DFT results

ordered In1.5Ga0.5NSb in Pm / GGA-PBEsol / electronic density of states near the Fermi level (within about 0.2 eV) 0.223 states/eV per atom
intermetallic HfFePd6 in P4/mmm, -2.4% biaxial strain in the (001) plane, other dimensions held / rMS-RPBEl / electronic density of states near the Fermi level (within about 0.2 eV) 0.453 states/eV per atom / spin polarization around the Fermi energy -12.52 % / largest single-site spin moment (m_max) 3.452 μ_B
SSeTa in R-3m / LDA / electronic density of states near the Fermi level (within about 0.2 eV) 0.573 states/eV per atom
intermetallic Ta2W3 in R-3m, -1.5% uniaxial strain along [0001] / r2SCAN-L / electronic density of states near the Fermi level (within about 0.2 eV) 0.554 states/eV per atom / elastic strain energy 2.951 meV/atom / axial stress under uniaxial loading (tensile positive) -3.922 GPa
cobalt ruthenium antimonide (CoRu2Sb) in Fm-3m / WC / electronic density of states near the Fermi level (within about 0.2 eV) 1.040 states/eV per atom / mean carrier speed at the Fermi energy 2.139 10⁵ m/s / spin polarization around the Fermi energy -31.53 % / largest single-site spin moment (m_max) 1.780 μ_B
SSbTe3Y4 in Cm, on the lattice of Sc4SbTe3S / HSE / electronic density of states near the Fermi level (within about 0.2 eV) 0.195 states/eV per atom
GaMnSSb in R3m / PBEsol+SOC (remark: not the ground state) / electronic density of states near the Fermi level (within about 0.2 eV) 0.157 states/eV per atom / largest single-site spin moment (m_max) 4.313 μ_B / largest magnitude of the atomic orbital moment μ_L 0.002 μ_B
AsBa4S3 in Pm-3m, +3.6% biaxial strain in the (111) plane / GGA-PBEsol / electronic density of states near the Fermi level (within about 0.2 eV) 0.537 states/eV per atom / elastic strain energy 15.30 meV/atom / average in-plane normal stress (+ tensile, − compressive) 2.045 GPa
scandium aluminum antimonide (Sc2AlSb) in Cmcm, on the lattice of Sc2SnSb / r2SCAN+SOC / electronic density of states near the Fermi level (within about 0.2 eV) 0.499 states/eV per atom
intermetallic MnCu2Ga in Fm-3m, started as I4/mmm / r2SCAN-L / electronic density of states near the Fermi level (within about 0.2 eV) 0.322 states/eV per atom / mean carrier speed at the Fermi energy 7.816 10⁵ m/s / spin polarization around the Fermi energy -2.79 % / largest single-site spin moment (m_max) 3.666 μ_B / energy relative to the Fm-3m phase 1.42 meV/atom
intermetallic Nb3Ag2 in P6_3/mmc / MS0 / electronic density of states near the Fermi level (within about 0.2 eV) 0.782 states/eV per atom
chromium zinc nitride (Cr2ZnN) in P6_3/mmc / LDA / electronic density of states near the Fermi level (within about 0.2 eV) 0.652 states/eV per atom